Relaxed structures from a DFT study of these cases:
- B on Si's site with added H near the interface of Si3N4 on Si(001)
- B on Si's site near the interface of Si3N4 on Si(001)

They can include metastable forms and reference structures, such as a clean host or a free molecule. Learned potentials proposed many of the starting structures, and made any amorphous part.

A periodic cell (BH19N72Si162, charge +1, net moment 1 μB), relaxed in r2SCAN:
254
Lattice="11.5491 0 0 0 11.5491 0 0.5542 0.4135 28.1478" pbc="T T T"
N 6.848 3.53 0.033
N 11.395 5.042 0.087
Si 6.583 8.949 0.055
N 6.573 10.637 0.134
H 0.081 6.01 0.276
N 4.03 3.968 0.458
N 4.159 0.221 0.563
Si 9.725 0.453 0.812
Si 9.928 4.541 0.986
Si 9.75 8.457 0.954
Si 2.471 3.487 1.144
Si 5.629 3.804 1.22
Si 2.548 11.53 1.233
Si 2.807 7.723 1.332
Si 5.642 11.411 1.417
Si 5.21 7.827 1.548
Si 9.964 2.355 2.238
Si 2.107 5.666 2.358
Si 9.764 6.372 2.384
Si 5.873 5.801 2.526
Si 9.635 10.183 2.483
Si 5.976 1.913 2.584
Si 2.151 9.639 2.573
Si 2.253 1.813 2.696
Si 5.705 9.669 2.935
Si 8.02 2.141 3.739
Si 0.162 6.027 3.729
Si 0.19 2.124 3.811
Si 7.864 6.027 3.788
Si 0.088 9.86 3.786
Si 3.945 5.754 3.897
Si 7.818 9.821 3.955
Si 4.122 1.908 4.058
Si 3.822 9.714 4.223
Si 7.904 4.05 5.14
Si 0.148 4.075 5.149
Si 0.142 0.196 5.22
Si 7.872 0.24 5.238
Si 0.139 7.899 5.169
Si 4.006 3.9 5.303
Si 3.918 7.679 5.328
Si 7.828 7.862 5.258
Si 3.975 0.098 5.499
Si 9.778 0.142 6.629
Si 2.035 3.991 6.592
Si 5.971 3.991 6.56
Si 9.788 4.01 6.567
Si 1.995 7.81 6.636
Si 5.897 7.803 6.611
Si 9.775 7.823 6.585
Si 5.979 0.148 6.694
Si 1.99 0.164 6.713
Si 2.007 2.109 8.019
Si 5.919 2.112 7.987
Si 9.758 2.09 7.98
Si 2.019 5.892 7.985
Si 5.907 5.881 7.957
Si 9.761 5.91 7.978
Si 2.036 9.727 8.002
Si 5.925 9.717 7.99
Si 9.761 9.73 7.989
Si 3.971 2.096 9.339
Si 3.969 5.909 9.319
Si 7.801 5.877 9.324
Si 3.982 9.723 9.342
Si 7.815 2.088 9.357
Si 11.661 2.092 9.393
Si 11.676 5.884 9.366
Si 7.822 9.689 9.37
Si 11.682 9.696 9.378
Si 3.972 4.02 10.715
Si 7.745 7.744 10.739
Si 3.966 7.794 10.742
Si 3.97 11.67 10.651
Si 7.741 11.669 10.656
Si 11.686 11.658 10.674
Si 7.826 4.006 10.753
Si 11.691 4.012 10.776
Si 11.683 7.769 10.775
Si 9.7 11.666 11.913
Si 9.686 7.676 12.037
Si 2.08 11.666 12.034
Si 2.091 4.028 12.135
Si 5.873 4.005 12.102
Si 9.764 4.019 12.114
Si 5.823 11.62 12.087
Si 2.078 7.772 12.173
Si 5.829 7.788 12.195
Si 9.471 9.694 13.132
Si 9.788 2.003 13.291
Si 2.15 2.043 13.382
Si 5.846 2.037 13.378
Si 1.947 9.765 13.435
Si 5.864 5.849 13.607
Si 9.776 5.881 13.601
Si 5.67 9.733 13.557
Si 2.147 5.877 13.65
Si 11.341 9.729 14.398
Si 7.844 1.966 14.562
Si 11.738 1.98 14.606
Si 7.733 9.697 14.688
Si 4.001 2.099 14.858
Si 7.812 5.797 14.952
Si 11.753 5.914 14.995
Si 4.043 5.839 15.185
Si 3.536 9.822 15.248
Si 11.427 11.558 15.818
Si 7.809 11.667 15.957
Si 7.907 3.694 16.099
Si 11.752 3.76 16.115
Si 7.841 7.839 16.144
Si 11.676 8.12 16.054
Si 3.87 0.364 16.414
Si 4.051 3.765 16.575
Si 4.09 7.859 16.554
Si 1.496 10.108 16.68
Si 9.674 0.606 17.305
Si 9.844 3.114 17.305
H 9.581 9.77 17.301
Si 9.755 8.274 17.357
Si 6.013 11.689 17.448
Si 6.11 8.486 17.553
Si 6.227 3.191 17.669
Si 1.904 3.387 17.72
B 2.365 0.612 17.883
N 3.415 7.456 18.184
N 6.109 10.118 18.25
H 0.651 7.612 18.268
N 1.904 10.834 18.26
N 6.339 1.534 18.497
N 1.777 1.765 18.531
N 9.863 4.014 18.873
N 1.394 4.623 18.903
N 6.056 7.385 18.91
N 6.715 4.311 18.96
Si 1.915 7.549 18.978
H 6.834 10.133 18.979
H 6.911 6.991 19.28
N 4.138 5.123 19.43
Si 4.547 6.802 19.396
Si 10.012 11.107 19.43
H 3.222 9.385 19.618
N 11.234 9.791 19.633
Si 8.291 4.067 19.676
Si 11.394 4.332 19.734
Si 9.865 8.668 19.678
Si 1.272 10.351 19.776
N 2.368 9.023 20.042
Si 0.834 1.452 20.056
N 8.815 10.065 20.145
N 10.741 0.888 20.173
Si 6.482 1.698 20.242
Si 5.451 4.294 20.204
Si 2.53 5.077 20.171
H 10.089 1.665 20.258
N 1.873 6.663 20.431
N 7.896 2.62 20.625
N 0.53 2.999 20.625
N 5.162 2.719 20.718
H 4.154 10.654 20.866
N 1.613 11.632 20.884
N 9.265 7.747 21.014
H 6.156 8.733 21.033
N 8.452 5.051 21.095
N 4.305 7.217 21.154
N 11.042 5.155 21.257
Si 2.754 7.861 21.35
N 6.065 0.597 21.539
Si 8.373 9.229 21.628
N 5.814 5.099 21.696
H 6.594 5.745 21.695
Si 9.637 6.164 21.704
N 6.651 9.264 21.747
N 3.028 4.562 21.764
N 4.042 10.525 21.874
Si 11.29 3.545 22.023
Si 8.353 3.594 22.002
Si 4.952 1.835 22.183
Si 4.33 5.761 22.207
N 3.224 1.688 22.343
Si 5.76 10.621 22.33
Si 2.704 11.594 22.271
N 9.845 2.811 22.383
H 11.515 8.899 22.541
Si 2.537 3.22 22.785
H 11.045 11.625 22.801
N 2.353 8.253 22.891
N 11.284 8.01 22.972
N 0.866 3.101 23.187
N 8.985 9.552 23.249
N 9.338 6.409 23.441
N 8.029 3.812 23.707
N 5.481 2.058 23.837
Si 1.13 7.501 23.793
Si 9.831 8.087 23.841
N 2.153 10.932 23.806
N 10.925 11.535 23.81
N 8.267 0.969 23.871
Si 9.159 2.433 23.907
N 4.243 6.034 23.904
N 1.41 5.87 24.015
N 6.105 10.852 24.026
H 4.445 7.941 24.195
Si 2.691 9.319 24.222
Si 9.26 11.098 24.196
N 3.136 3.611 24.322
Si 6.633 0.912 24.472
Si 8.418 5.322 24.496
H 0.63 5.379 24.452
N 4.318 8.874 24.582
Si 2.849 5.275 24.731
Si 12.032 2.805 24.814
Si 0.83 11.594 24.776
N 7.075 6.313 24.886
Si 5.515 5.686 25.016
N 10.335 2.54 25.064
Si 4.484 2.838 25.063
N 1.434 8.493 25.195
Si 5.571 9.781 25.277
N 1.325 1.541 25.518
N 10.137 8.417 25.545
N 5.246 4.186 25.783
N 11.98 4.163 25.853
N 8.841 10.851 25.867
N 9.126 4.873 26.029
N 11.939 10.737 26.133
N 6.6 1.025 26.209
Si 10.356 3.748 26.249
Si 11.713 9.057 26.219
N 3.944 1.767 26.304
N 7.006 8.851 26.274
Si 6.799 7.092 26.448
Si 8.85 9.236 26.357
N 2.823 5.394 26.47
N 4.748 10.594 26.497
N 5.209 6.564 26.558
Si 2.324 1.752 26.938
Si 5.044 0.649 26.993
H 4.042 10.056 26.984
Si 8.022 0.397 27.052
Si 1.428 4.621 27.143
Si 4.45 5.108 27.068
H 10.373 3.257 27.626
Si 8.585 5.071 27.695
N 7.809 6.581 27.693
Si 12.02 11.086 27.819
N 9.057 1.344 27.907
N 2.064 3.221 27.916
H 2.983 8.312 28.046
N 11.634 9.246 27.993
N 2.05 11.913 27.981
H 7.743 2.976 28.132
H 8.403 7.303 28.089
N 8.866 8.998 28.059

A periodic cell (BH19N72Si162), relaxed in r2SCAN:
254
Lattice="11.5491 0 0 0 11.5491 0 0.5542 0.4135 28.1478" pbc="T T T"
N 6.86 3.523 0.02
Si 6.568 8.942 0.046
N 11.4 5.022 0.076
N 6.558 10.63 0.115
H 0.115 5.98 0.273
N 4.04 3.932 0.456
N 4.159 0.209 0.562
Si 9.717 0.449 0.797
Si 9.925 4.548 0.973
Si 9.724 8.456 0.968
Si 2.482 3.46 1.143
Si 5.643 3.794 1.21
Si 2.55 11.513 1.234
Si 2.817 7.721 1.329
Si 5.648 11.409 1.408
Si 5.213 7.826 1.546
Si 9.97 2.361 2.218
Si 2.129 5.661 2.348
Si 9.773 6.379 2.374
Si 5.888 5.801 2.51
Si 9.636 10.195 2.481
Si 5.993 1.913 2.576
Si 2.167 9.634 2.579
Si 2.27 1.802 2.701
Si 5.721 9.673 2.928
Si 8.037 2.157 3.727
Si 0.186 6.049 3.705
Si 0.204 2.143 3.792
Si 7.877 6.044 3.775
Si 0.102 9.877 3.773
Si 3.971 5.766 3.893
Si 7.829 9.842 3.955
Si 4.148 1.925 4.058
Si 3.847 9.728 4.224
Si 0.184 4.103 5.118
Si 7.933 4.074 5.123
Si 0.168 7.918 5.149
Si 0.167 0.218 5.2
Si 7.897 0.264 5.231
Si 7.856 7.88 5.247
Si 4.051 3.922 5.309
Si 3.954 7.694 5.326
Si 4.01 0.117 5.498
Si 9.829 4.056 6.529
Si 9.812 0.175 6.61
Si 2.066 4.027 6.572
Si 6.025 4.028 6.572
Si 2.024 7.839 6.621
Si 5.936 7.831 6.611
Si 9.81 7.853 6.564
Si 2.017 0.196 6.695
Si 6.017 0.181 6.693
Si 9.815 2.147 7.928
Si 2.042 2.148 7.993
Si 5.983 2.142 7.991
Si 2.057 5.927 7.973
Si 5.976 5.926 7.978
Si 9.811 5.945 7.956
Si 5.977 9.749 7.985
Si 2.071 9.761 7.982
Si 9.809 9.763 7.962
Si 4.011 2.15 9.303
Si 7.914 2.147 9.332
Si 7.891 5.944 9.348
Si 4.013 5.952 9.3
Si 4.023 9.77 9.314
Si 11.691 2.146 9.36
Si 11.714 5.929 9.354
Si 7.889 9.733 9.355
Si 11.721 9.741 9.361
Si 4.019 0.181 10.603
Si 7.897 0.178 10.615
Si 11.723 0.17 10.636
Si 4.002 4.063 10.694
Si 7.887 4.053 10.749
Si 4.019 7.844 10.712
Si 11.72 4.055 10.758
Si 7.877 7.824 10.774
Si 11.732 7.817 10.763
Si 5.954 0.219 11.929
Si 2.11 0.199 11.97
Si 9.806 11.666 11.976
Si 2.116 4.072 12.111
Si 5.91 4.068 12.069
Si 9.814 4.053 12.125
Si 2.126 7.835 12.137
Si 5.911 7.84 12.129
Si 9.811 7.792 12.14
Si 9.834 2.032 13.302
Si 5.871 2.103 13.34
Si 5.955 9.888 13.31
Si 2.15 2.096 13.368
Si 9.818 9.773 13.388
Si 2.085 9.856 13.352
Si 2.151 5.929 13.61
Si 5.881 5.909 13.572
Si 9.821 5.913 13.615
Si 7.859 2.004 14.529
Si 11.757 1.961 14.64
Si 4.032 10.087 14.628
Si 7.863 9.752 14.681
Si 4.012 2.127 14.827
Si 11.733 9.826 14.755
Si 7.817 5.843 14.923
Si 11.787 5.918 15.011
Si 4.028 5.924 15.131
Si 7.828 11.72 15.944
Si 4.133 8.237 15.963
Si 7.884 3.734 16.068
Si 11.751 3.763 16.098
Si 7.772 7.871 16.139
Si 11.866 7.996 16.246
Si 11.835 11.717 16.165
Si 3.809 0.287 16.278
Si 4.008 3.771 16.563
H 9.612 9.785 17.143
Si 9.725 0.667 17.245
Si 9.818 3.145 17.266
Si 9.751 8.292 17.285
Si 2.39 8.76 17.388
Si 5.951 11.706 17.376
Si 5.915 8.542 17.464
B 1.961 11.753 17.486
Si 6.186 3.214 17.627
Si 1.839 3.208 17.723
N 6.06 10.141 18.187
N 2.135 10.356 18.236
N 6.279 1.553 18.446
N 1.643 1.513 18.458
N 2.81 7.477 18.531
H 6.402 6.662 18.777
N 5.692 7.39 18.753
N 9.827 4.006 18.854
N 6.676 4.339 18.93
N 1.378 4.471 18.924
H 11.609 7.148 18.852
H 6.825 10.12 18.871
N 4.051 5.117 19.421
Si 4.207 6.852 19.394
N 11.124 9.884 19.414
Si 9.904 11.147 19.354
Si 1.38 7.322 19.485
Si 8.252 4.067 19.649
Si 9.816 8.694 19.59
Si 11.352 4.251 19.731
Si 1.242 10.099 19.674
Si 0.734 1.388 19.942
N 8.75 10.059 20.104
Si 6.438 1.69 20.188
Si 5.403 4.317 20.17
Si 2.503 4.89 20.225
N 10.656 0.82 20.255
H 10.036 1.593 20.483
N 1.629 8.73 20.512
N 7.853 2.612 20.59
N 0.483 2.903 20.621
N 5.139 2.721 20.695
N 1.759 6.326 20.772
H 4.006 10.246 20.858
N 1.452 11.478 20.92
N 9.313 7.752 20.98
H 6.163 8.697 20.984
N 8.415 5.039 21.074
N 4.161 7.182 21.177
N 10.975 5.058 21.258
H 0.592 11.262 21.441
N 6.019 0.566 21.489
Si 2.575 7.717 21.499
H 6.529 5.817 21.598
Si 8.369 9.207 21.587
N 5.8 5.117 21.655
Si 9.614 6.141 21.672
N 6.641 9.212 21.723
N 3.103 4.373 21.788
N 4.018 10.399 21.868
Si 11.257 3.475 22.018
Si 8.316 3.578 21.973
Si 4.928 1.808 22.139
Si 4.298 5.71 22.194
N 3.201 1.571 22.326
Si 5.741 10.575 22.272
Si 2.741 11.47 22.311
N 9.798 2.756 22.37
H 11.588 8.739 22.457
Si 2.521 3.109 22.808
H 10.927 11.874 22.854
N 11.309 7.959 23.039
N 2.404 8.09 23.085
N 0.836 3.012 23.186
N 8.975 9.53 23.226
N 9.298 6.404 23.409
N 8.003 3.8 23.688
N 5.454 2.025 23.807
Si 9.821 8.07 23.824
N 2.127 10.838 23.826
N 10.899 11.536 23.815
N 8.237 0.935 23.851
Si 9.111 2.413 23.895
N 4.224 5.942 23.901
Si 1.11 7.421 23.912
N 6.067 10.815 23.988
N 1.37 5.779 24.064
H 4.459 7.916 24.204
Si 9.232 11.067 24.18
Si 2.682 9.221 24.318
Si 6.601 0.874 24.437
N 3.092 3.517 24.352
H 0.606 5.271 24.502
Si 8.396 5.316 24.468
Si 2.834 5.193 24.73
N 4.319 8.809 24.67
Si 11.999 2.746 24.821
Si 0.807 11.546 24.78
N 7.049 6.291 24.875
Si 5.499 5.635 25.006
N 10.293 2.514 25.052
Si 4.475 2.788 25.059
N 1.414 8.418 25.314
Si 5.573 9.758 25.274
N 1.304 1.487 25.525
N 10.106 8.385 25.547
N 5.243 4.133 25.778
N 11.959 4.087 25.881
N 8.816 10.821 25.851
N 9.117 4.872 26.002
N 11.895 10.699 26.134
N 6.586 0.997 26.179
Si 10.319 3.72 26.237
N 3.933 1.722 26.303
N 6.99 8.829 26.271
Si 11.672 9.021 26.256
Si 6.775 7.066 26.436
Si 8.826 9.209 26.352
N 2.82 5.329 26.469
N 4.75 10.57 26.498
N 5.197 6.513 26.557
Si 2.316 1.713 26.938
Si 5.043 0.622 26.991
H 4.061 10.019 26.993
Si 8.01 11.928 27.028
Si 1.423 4.571 27.148
Si 4.447 5.056 27.061
H 10.285 3.243 27.617
Si 8.587 5.071 27.673
N 7.797 6.572 27.679
Si 12.001 11.067 27.818
N 9.046 1.32 27.889
N 2.063 3.178 27.928
H 2.993 8.32 28.045
N 11.609 9.238 28.019
N 2.042 11.876 27.984
H 7.754 2.968 28.118
H 8.383 7.3 28.076
N 8.849 8.991 28.06

A periodic cell (BH19N72Si162), relaxed in r2SCAN:
254
Lattice="11.5491 0 0 0 11.5491 0 0.5542 0.4135 28.1478" pbc="T T T"
N 6.867 3.522 0.026
Si 6.57 8.941 0.045
N 11.406 5.023 0.084
N 6.565 10.629 0.122
H 0.119 5.982 0.277
N 4.045 3.935 0.46
N 4.165 0.214 0.568
Si 9.721 0.45 0.803
Si 9.929 4.55 0.974
Si 9.726 8.459 0.973
Si 2.487 3.46 1.143
Si 5.647 3.794 1.212
Si 2.557 11.516 1.238
Si 2.818 7.722 1.33
Si 5.652 11.408 1.412
Si 5.214 7.827 1.546
Si 9.971 2.364 2.22
Si 2.129 5.661 2.348
Si 9.772 6.38 2.375
Si 5.889 5.802 2.511
Si 9.635 10.197 2.486
Si 5.995 1.913 2.579
Si 2.168 9.635 2.58
Si 2.272 1.804 2.705
Si 5.72 9.672 2.93
Si 8.037 2.158 3.729
Si 0.185 6.049 3.705
Si 0.204 2.144 3.793
Si 7.876 6.045 3.775
Si 0.102 9.878 3.773
Si 3.97 5.767 3.892
Si 7.827 9.843 3.957
Si 4.148 1.927 4.06
Si 3.845 9.729 4.225
Si 0.181 4.105 5.118
Si 7.929 4.075 5.124
Si 0.165 7.919 5.149
Si 0.164 0.219 5.2
Si 7.893 0.265 5.231
Si 7.853 7.881 5.248
Si 4.047 3.924 5.309
Si 3.95 7.694 5.326
Si 4.005 0.118 5.498
Si 9.825 4.058 6.528
Si 9.807 0.176 6.608
Si 2.061 4.029 6.571
Si 6.02 4.029 6.571
Si 2.02 7.84 6.62
Si 5.932 7.831 6.61
Si 9.806 7.854 6.563
Si 2.011 0.197 6.693
Si 6.012 0.182 6.692
Si 9.807 2.148 7.926
Si 2.034 2.149 7.991
Si 5.974 2.143 7.989
Si 2.049 5.928 7.972
Si 5.968 5.927 7.977
Si 9.805 5.946 7.954
Si 2.063 9.762 7.981
Si 5.97 9.751 7.983
Si 9.802 9.764 7.96
Si 4.001 2.15 9.3
Si 7.905 2.147 9.329
Si 7.883 5.944 9.344
Si 4.004 5.953 9.298
Si 4.014 9.771 9.312
Si 11.682 2.147 9.357
Si 11.705 5.93 9.353
Si 7.881 9.734 9.352
Si 11.712 9.742 9.36
Si 4.007 0.181 10.601
Si 7.885 0.18 10.612
Si 11.712 0.172 10.634
Si 3.99 4.063 10.689
Si 7.876 4.053 10.745
Si 4.007 7.845 10.708
Si 11.709 4.055 10.755
Si 7.865 7.824 10.77
Si 11.721 7.818 10.761
Si 5.941 0.221 11.925
Si 2.097 0.201 11.968
Si 9.793 11.669 11.973
Si 2.103 4.071 12.107
Si 5.897 4.067 12.062
Si 9.8 4.051 12.121
Si 2.114 7.836 12.134
Si 5.899 7.84 12.124
Si 9.797 7.792 12.135
Si 9.819 2.033 13.302
Si 5.857 2.105 13.336
Si 2.072 9.856 13.349
Si 5.936 9.889 13.303
Si 2.14 2.097 13.367
Si 9.8 9.774 13.38
Si 2.138 5.929 13.604
Si 5.86 5.906 13.563
Si 9.803 5.914 13.608
Si 7.843 2.007 14.528
Si 11.744 1.973 14.637
Si 4.016 10.089 14.627
Si 7.844 9.759 14.672
Si 11.713 9.83 14.747
Si 4.002 2.133 14.826
Si 7.795 5.832 14.91
Si 11.77 5.908 14.999
Si 4.013 5.915 15.129
Si 7.802 11.722 15.943
Si 4.109 8.231 15.952
Si 7.863 3.735 16.072
Si 11.745 3.769 16.103
Si 7.716 7.864 16.113
Si 11.854 7.987 16.227
Si 11.827 11.726 16.155
Si 3.794 0.292 16.273
Si 3.989 3.771 16.57
H 9.569 9.75 17.147
Si 9.704 0.698 17.22
Si 9.7 8.248 17.24
Si 9.806 3.163 17.262
Si 2.389 8.77 17.396
Si 5.928 11.714 17.38
Si 5.88 8.542 17.462
B 1.957 11.767 17.494
Si 6.167 3.217 17.636
Si 1.823 3.196 17.734
H 11.386 9.784 18.2
N 6.029 10.141 18.183
N 2.138 10.351 18.231
N 1.624 1.52 18.44
N 6.261 1.554 18.453
N 2.794 7.5 18.547
H 6.366 6.642 18.742
N 5.676 7.39 18.751
N 9.819 3.997 18.857
N 6.663 4.341 18.936
N 1.366 4.467 18.929
H 11.595 7.189 18.851
H 6.76 10.116 18.899
N 11.185 9.932 19.192
Si 9.883 11.215 19.336
N 4.036 5.126 19.425
Si 4.19 6.86 19.405
Si 1.361 7.35 19.498
Si 9.765 8.66 19.559
Si 8.243 4.06 19.653
Si 11.351 4.215 19.738
Si 1.371 10.205 19.774
Si 0.804 1.335 20.008
N 8.853 10.062 20.147
Si 6.42 1.696 20.2
Si 5.387 4.323 20.18
Si 2.486 4.899 20.234
N 10.698 0.788 20.267
N 1.58 8.75 20.533
H 10.11 1.533 20.632
N 7.841 2.609 20.593
N 0.497 2.879 20.632
N 5.127 2.728 20.708
N 1.744 6.344 20.772
N 1.621 11.536 20.833
H 4.037 10.295 20.863
N 9.324 7.741 20.968
H 6.178 8.695 20.989
N 8.414 5.034 21.076
N 4.147 7.198 21.178
N 10.978 5.039 21.257
N 6.009 0.569 21.495
Si 2.56 7.735 21.508
H 6.525 5.827 21.599
Si 8.39 9.208 21.613
N 5.789 5.134 21.655
Si 9.625 6.122 21.674
N 6.663 9.237 21.704
N 3.092 4.393 21.797
N 4.015 10.399 21.88
Si 11.267 3.456 22.023
Si 8.321 3.568 21.974
Si 4.912 1.806 22.154
Si 4.287 5.724 22.201
Si 2.687 11.481 22.247
Si 5.728 10.578 22.281
N 3.199 1.583 22.361
N 9.8 2.739 22.359
H 11.603 8.78 22.522
Si 2.524 3.114 22.82
H 11.046 11.556 22.8
N 11.316 7.96 23.045
N 2.408 8.088 23.097
N 0.84 3.03 23.201
N 8.988 9.522 23.237
N 9.308 6.4 23.408
N 8.017 3.793 23.687
N 5.464 2.029 23.815
Si 9.834 8.062 23.84
N 2.126 10.84 23.814
N 10.914 11.506 23.81
N 8.242 0.928 23.854
Si 9.124 2.398 23.89
N 4.226 5.952 23.909
Si 1.117 7.425 23.93
N 6.075 10.813 23.993
N 1.371 5.783 24.08
H 4.451 7.912 24.228
Si 9.25 11.07 24.185
Si 2.685 9.242 24.311
Si 6.607 0.873 24.442
N 3.099 3.528 24.362
H 0.608 5.268 24.511
Si 8.402 5.309 24.467
Si 2.838 5.2 24.739
N 4.318 8.815 24.676
Si 12.005 2.74 24.828
Si 0.82 11.534 24.777
N 7.056 6.29 24.874
Si 5.504 5.637 25.009
N 10.298 2.504 25.055
Si 4.48 2.791 25.062
N 1.421 8.428 25.322
Si 5.573 9.761 25.278
N 1.309 1.483 25.529
N 10.113 8.383 25.559
N 5.249 4.136 25.783
N 11.96 4.08 25.891
N 8.828 10.824 25.857
N 9.121 4.867 26.001
N 11.906 10.706 26.148
N 6.592 0.996 26.185
Si 10.32 3.711 26.239
N 3.939 1.726 26.309
N 6.997 8.83 26.275
Si 11.681 9.028 26.266
Si 6.783 7.067 26.435
Si 8.833 9.212 26.358
N 2.824 5.334 26.48
N 4.76 10.572 26.509
N 5.205 6.516 26.559
Si 2.32 1.713 26.938
Si 5.049 0.625 26.995
H 4.052 10.028 26.985
Si 8.015 11.927 27.032
Si 4.452 5.06 27.065
Si 1.426 4.571 27.153
H 10.276 3.241 27.62
Si 8.593 5.07 27.673
N 7.805 6.572 27.678
Si 12.01 11.071 27.828
N 9.048 1.319 27.897
N 2.068 3.178 27.932
H 2.991 8.319 28.046
N 11.614 9.24 28.03
N 2.049 11.88 27.992
H 7.761 2.967 28.123
H 8.392 7.3 28.074
N 8.852 8.991 28.066
